[TM] Hf-Pd compound HfPd₃ (R3̄m), (0001)-oriented surface, 4.6 Å film: calculated electronic band gap = 0.00 eV